Task: estimate the N12-SX result for the (100) face of FrTl2Cl3 (I4/mmm) (film thickness 4.7 Å).
Answer: IP 5.98 eV

Task: estimate the PBEsol+D3(BJ) result for the (100) surface of GaAl4N5 (I-4) (13.9 Å film).
Answer: IP 5.75 eV

Task: estimate the rVV10 result for a sheet of MgB2F8 (C2/m) (2-layer stack).
Answer: IP 10.49 eV

Q: What does hybrid DFT (HSE06) give for the (11-20) face of RbLi2InCl6 (R-3) (film thickness 6.4 Å)?
A: The IP is 8.08 eV.

Q: What does mBEEF give for a sheet of SrI2 (R-3m) (2-layer stack)?
A: The IP is 7.36 eV.

Task: estimate the r2SCAN+rVV10 result for the (001) surface of ZnWO4 (P21/c) (5.1 Å film).
Answer: IP 7.52 eV

Q: What does HISS give for a (010) film of Mg2BN2Br (~10 Å thick, outermost B replaced by P)?
A: The IP is 5.79 eV.

Q: What does HISS+SOC give for the (010) face of In2GaAl2As5 (Imm2) (film thickness 4.1 Å)?
A: The IP is 5.92 eV.

Task: estimate the DFT (LDA) result for the (001) face of NaSO4 (P-1) (film thickness 17.3 Å).
Answer: IP 7.17 eV

Task: estimate the BEEF-vdW result for the (010) face of double perovskite Sr2YTaO6 (film thickness 11.7 Å).
Answer: IP 5.87 eV

Q: What does hybrid DFT (HSE06) give for a (100) film of TaAsO5 (approximately 10 Å thick, indexed in the unit cell of the ordered structure)?
A: The IP is 8.88 eV.

Q: What does DFT (r2SCAN) give for the (100) face of CdZn4S2Se3 (Imm2) (film thickness 7.9 Å)?
A: The IP is 6.05 eV.